Calculated properties

Task: estimate the r²SCAN result for Rb2CeNpN4 (P2/m).
Answer: average Rb Bader charge 0.77 e, average Ce Bader charge 2.02 e, average Np Bader charge 2.30 e and average N Bader charge -1.46 e

Q: What does r2SCAN+rVV10 give for Pb2SbAt (R-3m)?
A: The average Bader volume of Pb is 30.0 Å^3, the average Bader volume of Sb is 38.0 Å^3 and the average Bader volume of At is 47.7 Å^3.

Q: What does r2SCAN shifted to the HSE06 gap give for La2CuTiS5 (Cmc21)?
A: The n (E ∥ a, λ = 589 nm) is 3.44, the index of refraction along b at a wavelength of 589 nm is 3.62 and the refractive index along the c axis at 589 nm is 3.25.

Q: What does r²SCAN give for Zr4SnGe (P4/mcc)?
A: The L* is 75, the CIELAB a* is 2, the CIELAB b* (+ yellow, − blue) is 1 and the CIELAB chroma C* is 2.